Zn13Al3 (space group Amm2) / r2SCAN / unscreened plasma energy of free electrons: 8.38 eV / least unscreened plasma energy over polarisations: 6.81 eV / lowest plasmon: 12.93 eV / plasmonic quality −ε1/ε2 at 633 nm: 1.2 / sunlight absorbed by an opaque piece: 15 % / daylight through a 10 nm film: 8 %
SrMg3Au2 (space group P6/mmm) / r2SCAN / unscreened plasma energy of free electrons: 4.84 eV / least unscreened plasma energy over polarisations: 3.97 eV / lowest plasmon: 9.30 eV / plasmonic quality −ε1/ε2 at 633 nm: 1.7 / sunlight absorbed by an opaque piece: 20 % / daylight through a 10 nm film: 39 %
Mg3RhCu2In3 (space group P-62m) / r2SCAN / unscreened plasma energy of free electrons: 5.20 eV / least unscreened plasma energy over polarisations: 4.55 eV / lowest plasmon: 12.37 eV / plasmonic quality −ε1/ε2 at 633 nm: 0.84 / sunlight absorbed by an opaque piece: 27 % / daylight through a 10 nm film: 23 %
Ti4AlC3 (space group P6_3/mmc) / r2SCAN / unscreened plasma energy of free electrons: 3.01 eV / least unscreened plasma energy over polarisations: 1.67 eV / lowest plasmon: 12.15 eV / sunlight absorbed by an opaque piece: 48 % / daylight through a 10 nm film: 24 % / width of hyperbolic range: 0.00 eV
HfZrC2 (space group R-3m) / r2SCAN / unscreened plasma energy of free electrons: 3.46 eV / lowest plasmon: 16.47 eV / sunlight absorbed by an opaque piece: 52 % / daylight through a 10 nm film: 33 % / width of hyperbolic range: 0.00 eV / mean interband ε2 from 800 to 2500 nm: 25
Cu3Ga4 (space group C2/m) / r2SCAN / unscreened plasma energy of free electrons: 7.61 eV / least unscreened plasma energy over polarisations: 6.53 eV / lowest plasmon: 14.43 eV / plasmonic quality −ε1/ε2 at 633 nm: 0.49 / sunlight absorbed by an opaque piece: 23 % / daylight through a 10 nm film: 14 %
TiVW2 (space group Immm) / r2SCAN / unscreened plasma energy of free electrons: 5.18 eV / least unscreened plasma energy over polarisations: 4.24 eV / lowest plasmon: 10.54 eV / plasmonic quality −ε1/ε2 at 633 nm: 0.01 / sunlight absorbed by an opaque piece: 37 % / daylight through a 10 nm film: 21 %
Ti2NiZn (space group P4/mmm) / r2SCAN / unscreened plasma energy of free electrons: 2.81 eV / least unscreened plasma energy over polarisations: 1.42 eV / lowest plasmon: 14.80 eV / sunlight absorbed by an opaque piece: 46 % / daylight through a 10 nm film: 26 % / width of hyperbolic range: 0.00 eV
La2Ge2Te (space group R-3m) / r2SCAN+rVV10 / unscreened plasma energy of free electrons: 3.41 eV / least unscreened plasma energy over polarisations: 1.57 eV / lowest plasmon: 14.10 eV / plasmonic quality −ε1/ε2 at 633 nm: 0.20 / sunlight absorbed by an opaque piece: 49 % / daylight through a 10 nm film: 41 %
HfAg2 (space group I4/mmm) / r2SCAN / unscreened plasma energy of free electrons: 3.61 eV / least unscreened plasma energy over polarisations: 3.21 eV / lowest plasmon: 11.21 eV / sunlight absorbed by an opaque piece: 48 % / daylight through a 10 nm film: 22 % / width of hyperbolic range: 0.00 eV
Tb2Au2In (space group P4/mbm) / r2SCAN / unscreened plasma energy of free electrons: 3.94 eV / least unscreened plasma energy over polarisations: 3.04 eV / lowest plasmon: 11.48 eV / plasmonic quality −ε1/ε2 at 633 nm: 0.59 / sunlight absorbed by an opaque piece: 39 % / daylight through a 10 nm film: 35 %
Pd2IrSe6 (space group C2/m) / r2SCAN+rVV10 / unscreened plasma energy of free electrons: 3.54 eV / least unscreened plasma energy over polarisations: 2.79 eV / lowest plasmon: 21.24 eV / plasmonic quality −ε1/ε2 at 633 nm: 0.20 / sunlight absorbed by an opaque piece: 41 % / daylight through a 10 nm film: 24 %
ScMgInGa (space group Pmmm) / r2SCAN / unscreened plasma energy of free electrons: 5.23 eV / least unscreened plasma energy over polarisations: 5.14 eV / lowest plasmon: 13.18 eV / plasmonic quality −ε1/ε2 at 633 nm: 0.14 / sunlight absorbed by an opaque piece: 39 % / daylight through a 10 nm film: 15 %
ScNiPtGa (space group P-6m2) / r2SCAN / unscreened plasma energy of free electrons: 4.59 eV / least unscreened plasma energy over polarisations: 3.53 eV / lowest plasmon: 13.88 eV / plasmonic quality −ε1/ε2 at 633 nm: 0.19 / sunlight absorbed by an opaque piece: 41 % / daylight through a 10 nm film: 33 %
Ni3Al2 (space group Fdd2) / r2SCAN / unscreened plasma energy of free electrons: 3.67 eV / least unscreened plasma energy over polarisations: 2.68 eV / lowest plasmon: 18.29 eV / plasmonic quality −ε1/ε2 at 633 nm: 0.07 / sunlight absorbed by an opaque piece: 43 % / daylight through a 10 nm film: 29 %
Ti3AsN (space group Cmcm) / r2SCAN / unscreened plasma energy of free electrons: 2.79 eV / least unscreened plasma energy over polarisations: 2.19 eV / lowest plasmon: 20.12 eV / plasmonic quality −ε1/ε2 at 633 nm: 0.10 / sunlight absorbed by an opaque piece: 43 % / daylight through a 10 nm film: 26 %
CaBi2F11 (space group Ibam) / r2SCAN / unscreened plasma energy of free electrons: 1.62 eV / least unscreened plasma energy over polarisations: 0.53 eV / lowest plasmon: 1.47 eV / interband onset: 0.65 eV / width of clear window above plasmon: 3.83 eV / sunlight absorbed by an opaque piece: 85 %
ScTiCu4ZnGa (space group P4/mmm) / r2SCAN / unscreened plasma energy of free electrons: 4.17 eV / lowest plasmon: 14.48 eV / plasmonic quality −ε1/ε2 at 633 nm: 0.01 / sunlight absorbed by an opaque piece: 48 % / daylight through a 10 nm film: 38 % / width of hyperbolic range: 0.00 eV
Pd9AuBi2 (space group P4/mmm) / r2SCAN / unscreened plasma energy of free electrons: 2.57 eV / least unscreened plasma energy over polarisations: 2.33 eV / plasmonic quality −ε1/ε2 at 633 nm: 0.26 / sunlight absorbed by an opaque piece: 34 % / daylight through a 10 nm film: 16 % / width of hyperbolic range: 0.00 eV
TaGe (space group Immm) / r2SCAN / unscreened plasma energy of free electrons: 2.68 eV / least unscreened plasma energy over polarisations: 2.45 eV / lowest plasmon: 19.35 eV / sunlight absorbed by an opaque piece: 48 % / daylight through a 10 nm film: 24 % / width of hyperbolic range: 0.00 eV
Sr2NiPd4Ga3 (space group P-4m2) / r2SCAN / unscreened plasma energy of free electrons: 3.71 eV / least unscreened plasma energy over polarisations: 2.41 eV / lowest plasmon: 11.50 eV / plasmonic quality −ε1/ε2 at 633 nm: 0.74 / sunlight absorbed by an opaque piece: 35 % / daylight through a 10 nm film: 34 %
Rh2WGa (space group P4/mmm) / r2SCAN / unscreened plasma energy of free electrons: 5.48 eV / lowest plasmon: 13.67 eV / sunlight absorbed by an opaque piece: 40 % / daylight through a 10 nm film: 16 % / width of hyperbolic range: 0.00 eV / mean interband ε2 from 800 to 2500 nm: 29
WNi6Ir (space group Fmmm) / r2SCAN / unscreened plasma energy of free electrons: 3.14 eV / least unscreened plasma energy over polarisations: 2.82 eV / plasmonic quality −ε1/ε2 at 633 nm: 0.28 / sunlight absorbed by an opaque piece: 30 % / daylight through a 10 nm film: 13 % / width of hyperbolic range: 0.00 eV
BaZnSn2 (space group Cmcm) / r2SCAN / unscreened plasma energy of free electrons: 4.01 eV / least unscreened plasma energy over polarisations: 2.07 eV / lowest plasmon: 11.00 eV / sunlight absorbed by an opaque piece: 44 % / daylight through a 10 nm film: 26 % / width of hyperbolic range: 0.00 eV